Calculated properties

With DFT (PBEsol), we obtain for tetragonal Ga₂S₂Te [I4₁md] (biaxial ε∥ = +2.4%, (001) plane) (remark: doubtful) a hole eff. mass (directional harmonic avg.) of 1.929 mₑ.
With r2SCAN+D3(BJ), we obtain for monoclinic zirconium tetrachloride (ZrCl₄) [P2/c] (remark: doubtful) a hole eff. mass (directional harmonic avg.) of 1.812 mₑ.
With DFT (LDA), we obtain for trigonal ZrPI [P3m1] a hole eff. mass (directional harmonic avg.) of 0.747 mₑ, a Hill shear modulus of 25.54 GPa, a Young's modulus E in the Hill approximation of 61.71 GPa, an elastic constant C11 of 101.1 GPa and an elastic constant C12 of 22.66 GPa.
Calculations on monoclinic Li₆S₂HI [C2] with DFT (PBEsol) yield a hole eff. mass (directional harmonic avg.) of 1.126 mₑ.
Calculations on orthorhombic ZnInAlO₄ [Imma] (uniaxial strain ε = -1.5% along [010]) with DFT (PBEsol) (remark: doubtful) yield a hole eff. mass (directional harmonic avg.) of 1.359 mₑ.
With PBE+D3(BJ), we obtain for trigonal In₃GaSe₄ [P3m1] (uniaxial strain ε = -2% along [11-20]) a hole eff. mass (directional harmonic avg.) of 0.161 mₑ, a total energy per atom referenced to zero strain of 2.417 meV per atom and a tension-positive uniaxial stress of -1.290 GPa.
With DFT (PBEsol), we obtain for monoclinic PbGeI₄ [C2/m] a hole eff. mass (directional harmonic avg.) of 0.691 mₑ.
With DFT (PBEsol), we obtain for trigonal HfSi₂C₃ [P3m1] a hole eff. mass (directional harmonic avg.) of 0.614 mₑ.